Computed values

- Si, B interstitial defect (B_i), charge 0, spin 1/2, about Cs symmetry, nucleus: Si with 4 Si at 2.35 to 2.36 Å, 5.61 Å from the atom with the most spin, mean of 2 alike: PBEsol on HSE06 geometries (remark: this charge is never the stable one; the isotropic part lacks core polarization) ²⁹Si a_iso -23.9 MHz, silicon-29 dipolar hyperfine coupling constant (A∥ − A_iso)/2 -2.08 MHz